LaRhNiP2 (P4/nmm), (100) surface, 6.1 Å film by r²SCAN+rVV10 → workfunction 3.8 eV